| Crystal | Symmetry | Case | Method | Remark | Result |
|---|---|---|---|---|---|
| Ag2Al2SSe3 | C2 | - | mBJ | doubtful | hole mass (harmonic mean over directions) 1.311 m_e |
| RaGa2Br6 | R3 | sheet, 1 layer | r2SCAN+D3(BJ)+SOC | - | hole mass (harmonic mean over directions) 8.468 m_e |
| K2In2IBr5 | P1 | - | r2SCAN | - | hole mass (harmonic mean over directions) 0.892 m_e; energy of mixing from KInI3 and KInBr3 in the R3 structure 4.439 meV/atom |
| Cs2RbTaS2Se2 | Fmm2 | - | r2SCAN | - | hole mass (harmonic mean over directions) 1.802 m_e; shear modulus (Hill average) 4.79 GPa; Young's modulus (Hill average) 13.01 GPa; energy of mixing from Rb3TaS2Se2 and Cs3TaS2Se2 in the Fmm2 structure 9.350 meV/atom; Poisson's ratio (Hill average) 0.359; longitudinal speed of sound in a polycrystal 2.303 km/s |
| AgSnInSe3 | Cmcm | - | LDA | - | hole mass (harmonic mean over directions) 0.352 m_e |
| Li4SrBi2 | R-3m | - | r2SCAN | - | hole mass (harmonic mean over directions) 0.222 m_e |
| Sr6Se2Te3S | Cm | - | r2SCAN | - | hole mass (harmonic mean over directions) 0.490 m_e; energy of mixing from Sr3SeTe2 and Sr3SeS2 in the P-3m1 structure 20.16 meV/atom |
| GaSeF | Pnnm | - | r2SCAN+D3(BJ) | - | hole mass (harmonic mean over directions) 0.830 m_e |
| CdHg2S3 | Cmc2_1 | - | r2SCAN | - | hole mass (harmonic mean over directions) 0.166 m_e |
| HfSnS4 | C2/c | ultrathin sheet, 1 layer thick | r2SCAN+D3(BJ) | - | hole mass (harmonic mean over directions) 0.469 m_e |
| RaSb2O6 | C2/m | - | r2SCAN | doubtful | hole mass (harmonic mean over directions) 1.936 m_e |
| Zn8S6TeSe | Pm | - | optB88-vdW | - | hole mass (harmonic mean over directions) 0.316 m_e |
| PbCd3S4 | Cm | - | r2SCAN | - | hole mass (harmonic mean over directions) 0.927 m_e |
| In2Sb4Te9 | Cm | ultrathin sheet, thickness of 2 layers | r2SCAN+D3(BJ) | - | hole mass (harmonic mean over directions) 0.393 m_e |
| RbTlAu2I4 | I222 | - | optB88-vdW | doubtful | hole mass (harmonic mean over directions) 1.367 m_e |
| Sr2V2O7 | C2/m | - | r2SCAN | - | hole mass (harmonic mean over directions) 2.932 m_e |